Computed values

1. NiEr2BaO5 (Immm): r2SCAN+U (remark: 4f moments left out) magnetic moment 0.00 μB per atom
2. ThMn2Co3 (P6/mmm): DFT-r2SCAN magnetic moment 1.73 μB per atom
3. BiDyTe3 (R3m): r2SCAN+rVV10 (remark: 4f moments left out) magnetic moment 0.00 μB per atom
4. SrPbO2 (P21/m): rev-vdW-DF2 magnetic moment 0.00 μB per atom
5. Sn16Zn15PdSb32 (P-4): HSEsol magnetic moment 0.00 μB per atom
6. BaTlNaO3 (C2/c): DFT-r2SCAN magnetic moment 0.00 μB per atom
7. Ca2Zn15Ga2 (R-3m): DFT-r2SCAN magnetic moment 0.00 μB per atom
8. ScOsSi (Pnma): DFT-r2SCAN magnetic moment 0.00 μB per atom
9. CrZr5Sb2 (I4/mcm): DFT-r2SCAN magnetic moment 0.00 μB per atom
10. TiSc23Y8O48 (P2): DFT-r2SCAN (remark: the magnetic order is undecided) magnetic moment 0.01 μB per atom
11. β-Ca2SiO4 (P21/c): r2SCAN+rVV10 magnetic moment 0.00 μB per atom
12. Sb5Se8 (F-43m): DFT-r2SCAN magnetic moment 0.00 μB per atom